| formula | symmetry | method | remark | energy relative to the composition-weighted average of KMgF3 and KZnF3 in their Pm-3m forms [meV atom⁻¹] |
|---|---|---|---|---|
| K2MgZnF6 | Fm-3m | LDA | doubtful: it includes the strain energy of another functional's geometry | 1.633 |